Simulation summary

beta-Si3N4 in P63/m, hydrogen–oxygen complex (H_{i}–O_{i}), in its lowest form at each charge by DD-r²SCAN (remark: not checked against measurements) => P_min (q = +1, E_F at VBM), lowest principal value of the elastic dipole tensor P_ij (P > 0 for expansion) 3.3 eV, median eigenvalue of P_ij for q = +1 and E_F = E_v (positive = lattice expansion) 3.4 eV, maximum principal elastic dipole, charge +1, E_F − E_VBM = 0 (positive for expansion) 9.4 eV